tetragonal CuO6ScTe in P42nm / r²SCAN / stiffness matrix element C11 236 GPa / stiffness matrix element C12 156 GPa / stiffness matrix element C13 124 GPa / stiffness matrix element C33 371 GPa / stiffness matrix element C44 91.1 GPa / stiffness matrix element C66 167 GPa
Yb5Ni4Sn10 in P4/mbm / r²SCAN / 5d-projected electron count per Yb site in the occupied bands 2.0 / occupied Yb 5d band centre relative to EF -3.58 eV / 4f-projected electron count per Yb site in the occupied bands 13.7 / occupied Yb 4f band centre relative to EF -0.30 eV / 3d-projected electron count per Ni site in the occupied bands 8.9 / occupied Ni 3d band centre relative to EF -2.01 eV